When Ag2Ge5O8 (space group P21/c) is calculated with DFT-r2SCAN, the E_form is -1.36 eV per atom. We ran DFT-r2SCAN on MgRu4Al7 (space group C2) and found that its E_form is -0.64 eV per atom. We ran DFT-r2SCAN on HoOs3B2 (space group P6/mmm) and found that its E_form is -0.39 eV per atom. We ran DFT-r2SCAN on NbGe (space group P213) and found that its E_form is -0.40 eV per atom.